Simulation summary

| Formula | Space group | System | Method | Result | experimental value |
|---|---|---|---|---|---|
| α-HGaO2 | - | - | SevenNet-0 (machine-learned potential) | shear modulus (Hill average) 70.85 GPa; Young's modulus (Hill average) 181.7 GPa; Poisson's ratio (Hill average) 0.282; longitudinal speed of sound in a polycrystal 6.830 km/s; transverse speed of sound in a polycrystal 3.760 km/s; elastic Debye temperature 611.1 K | - |
| rutile TiO2 | - | - | PBEsol | shear modulus (Hill average) 112.0 GPa; Young's modulus (Hill average) 288.8 GPa; energy relative to the C2/m structure 19.61 meV/atom; Poisson's ratio (Hill average) 0.289 | shear modulus 108.1 GPa (rutile, isotropic polycrystalline average), Young's modulus 283 GPa (rutile, ceramic), Poisson's ratio 0.28 (rutile) |
| Rb2LiInCl6 | P4/mmm | constrained to the Cs2LiInCl6 lattice | PET-OMat-S (machine-learned potential) | shear modulus (Hill average) 4.81 GPa; Young's modulus (Hill average) 12.64 GPa; elastic constant C11 40.71 GPa; elastic constant C12 8.07 GPa; elastic constant C13 5.69 GPa; elastic constant C33 8.84 GPa | - |
| InAlAs2 | P3m1 | - | PBEsol+D3(BJ) | shear modulus (Hill average) 31.39 GPa; Young's modulus (Hill average) 81.54 GPa; elastic constant C11 112.8 GPa; elastic constant C12 49.78 GPa; elastic constant C13 36.95 GPa | - |